Simulation summary

Calculations on an O atom (in HO2; bonded to O, and to C of the surface) of reacted O2 (turned into HO2 (with H from the slab, on C)) on α-cristobalite SiO2(101) with 4.9 OCH3 per nm² (coverage 0.61 per nm²) with HSE06 ΔSCF on r2SCAN+rVV10 geometries (remark: its lab check passed, but had no case like this; other products may be lower; less sure, as electrons probably drifted into a level that the hole pulls down) yield a core-level O 1s binding energy (from the vacuum level of the adsorbate-free surface, calibrated to one measured line) of 538.83 eV and a core-level O 1s binding-energy shift (relative to the substrate's own line) of 2.03 eV.